First-principles data

Crystal; Symmetry; Case; Functional; Remark; Calculated band gap [eV]; experiment
orthorhombic SrAg₂AlSe₄; #23; -; HSE03; -; 0.0; -
tetragonal TiTa₄W₅; #123; (110) surface plane, 9.0 Å thick film; DFT-HSE06; -; 0.0; -
tetragonal Ta₅WRu₄; #123; (110) surface plane, 6.8 Å thick film; DFT-HSE06; -; 0.0; -
TiMo2Si2Ge4; C2; -; DFT-PBEsol; -; 0.0; -
tetragonal RuPt₅Pd₄; #123; (110) surface plane, 3.9 Å thick film; DFT-HSE06; -; 0.0; -
trigonal BiSb₃Si₆S₁₈; #143; -; DSH; -; 3.3; -
tetragonal LaZnPO; #129; (100) surface plane, 8.0 Å thick film; DFT-r2SCAN; -; 1.6; bulk LaZnPO (P4/nmm): band gap = 1.5 eV (approximate)
tetragonal ScNi₂B₂C; #139; (100) surface plane, 6.7 Å thick film; DFT-HSE06; -; 0.0; bulk ScNi2B2C (I4/mmm): band gap = 0 eV (a metal, no gap)
AgP2VS6; P2/c; sheet, 2 layers; rVV10; not the ground state; 0.0; -
trigonal YScSe₂; #164; (101̄0) surface plane, 9.9 Å thick film; HISS; -; 0.0; -
NbPd2; Immm; -; TASK; -; 0.0; -
ScPtAgZn; F-43m; (110) surface, 9.0 Å film; DFT-HSE06; -; 0.0; -